Simulation summary

wurtzite ZnO (space group P63mc), C on O's site, net spin 0 μB at charge +6 and 1 μB at charge +5, in a metastable form at charge +6 by DFT (r2SCAN) (remark: one charge is never the lowest (negative U); an unsure charge correction; one vibration describes it poorly; one charge would lose its carrier to a band; such values missed their lab check) => Huang Rhys factor (charge +6, from the geometry of charge +5) 75, effective phonon energy (charge +6, along the +6/+5 configuration coordinate) 16 meV, effective phonon energy (charge +5, along the +6/+5 configuration coordinate) 14 meV
amorphous In-Ga-Zn oxide (In:Ga:Zn = 1:2:1), O atom (bonded to 2 Ga and 1 Zn; 2.97 Å from the defect) at interstitial H (charge -1; as H on metal; nearest metals In at 1.7 Å, Ga at 1.8 Å, Ga at 2.5 Å, Zn at 3.1 Å and Ga at 3.4 Å) by DFT (r2SCAN) (remark: such values missed their lab check; a learned potential made the glass; usually not the lowest form at this charge; includes a lasting rearrangement of the glass) => quadrupole coupling C_Q of ¹⁷O 6.56 MHz, field-gradient asymmetry η 0.17
gas-phase dissociation VCpF → VF + Cp by r2SCAN-D4//ωB97X-D3(BJ) (remark: not checked against measurements) => bond dissociation energy at 0 K 4.48 eV
bare Ru(0001), band of the symmetric W-F stretch of F bonded to Ru and W (one mode per cell) at the reacting site after the step WF5* → WF4* + F* (earlier: WF6 dissociates at its bond to F), 1.0 nm² cell by r2SCAN+rVV10 (remark: the product may have lower forms) => mean length of the stretching bonds 1.936 Å, Cartesian force constant between the bond's two atoms (along the bond) 15.7 eV/Å²
zircon-type hafnium(IV) silicate, Si_Hf–Si_Hf complex, charge +2, C1 symmetry, local vibrational mode: the 4th highest of 4 found about its light atoms, in a phonon gap by DFT (r2SCAN) (remark: further local modes may be missing; may lie within the host's longitudinal optical band) => share of the mode's kinetic energy (on a nearby Si) 0.25, share of the mode's kinetic energy (on one of the defect's two Si) 0.21, share of the mode's kinetic energy (on an O 1.61 Å from the defect's Si) 0.17, share of the mode's kinetic energy (on an O 1.72 Å from the defect's Si) 0.06, share of the mode's kinetic energy (on an O 1.64 Å from the defect's Si) 0.04, share of the mode's kinetic energy (on an O 1.60 Å from the defect's Si) 0.02
bare Mo(110), band of the in-plane vibration of H bonded to three Mo (the lower in wavenumber of 2 such; one mode per cell) at the reacting site after the step NMe2* → MeN=CH2* + H* (earlier: NMe2 is adsorbed alone), 1.1 nm² cell by r2SCAN+rVV10 (remark: not checked against measurements; the product may have lower forms) => infrared intensity (per cell, field normal to the surface) 0.0 km/mol
4H-carborundum, S_C–Vac_Si complex, on the hexagonal site of C and the quasi-cubic site of Si, net spin 2 μB at charge 0 and 1 μB at charge -1 by hybrid DFT (HSE06) (remark: the spin is unsure; such energies were too low in their lab check) => vertical emission energy if radiative (electron capture at charge 0) 0.98 eV, vertical photoionization energy (electron release from charge -1) 1.65 eV, vertical emission energy if radiative (hole capture at charge -1) 1.49 eV, vertical photoionization energy (hole release from charge 0) 2.16 eV
amorphous indium-gallium oxide (1:5 In:Ga), Ga atom (bonded to 4 O at 1.86 to 1.87 Å), defect-free, quenched sample 8 by LAK on r2SCAN geometries (remark: such values missed their lab check; a learned potential made the glass) => quadrupole coupling C_Q of ⁷¹Ga -15.3 MHz
beta-gallium sesquioxide, Cr_Ga, charge +3, on the Ga site with 4 O at 1.84 to 1.87 Å, atom: Ga with 4 O at 1.81 to 1.98 Å, 3.1 Å from the defect by PBEsol ΔSCF on r2SCAN geometries (remark: such values missed their lab check, which had only other elements) => core-level Ga 2p binding-energy shift (relative to the same site in the perfect crystal) 1.29 eV, core-level Ga 2p binding-energy shift (relative to the mean over Ga's sites in the perfect crystal) 1.35 eV
InN:S (P6₃mc) with [S] = 8.9×10²⁰ cm⁻³ (2.78% of N sites), periodic array of neutral dopants, at the undoped r2SCAN lattice by DFT (r2SCAN) (remark: not checked against measurements) => change from spin-orbit coupling in the Fermi level's depth in the band (undoped host with as many electrons in rigid bands) -0.002 eV
A-lanthanum sesquioxide, Sc_La, charge +1, spin 1/2, about Cs symmetry, nucleus: La with 7 O at 2.34 to 2.80 Å, 2.8 Å from the atom with the most spin, mean of 2 alike by PBEsol on HSE06 geometries => net spin on the atom (in its Voronoi cell) -0.005 electrons
gaseous TeO(OH), name: hydroxooxotellurium by binary-encounter-Bethe (BEB) theory on G0W0 levels//ωB97X-D3(BJ) (remark: not checked against measurements) => total electron-impact ionization cross section at 10 eV 0.113 Å², total electron-impact ionization cross section at 12 eV 0.415 Å², total electron-impact ionization cross section at 15 eV 1.37 Å², total electron-impact ionization cross section at 20 eV 3.11 Å², total electron-impact ionization cross section at 30 eV 5.58 Å², total electron-impact ionization cross section at 50 eV 7.69 Å²